1. PtNi₇ [P-6m2, No. 187]: DFT (r2SCAN) enthalpy of formation 0.01 eV atom⁻¹
2. Ge7Se6Te [C2/m]: LAK (remark: doubtful: it includes the strain energy of another functional's geometry) enthalpy of formation 0.04 eV atom⁻¹
3. Ir₄CoAl₅ [P4/mmm, No. 123]: mBEEF (remark: doubtful: it includes the strain energy of another functional's geometry) enthalpy of formation -1.03 eV atom⁻¹
4. Sr₂AgAuO₄ [C2/m, No. 12]: RPA@r2SCAN enthalpy of formation -1.68 eV atom⁻¹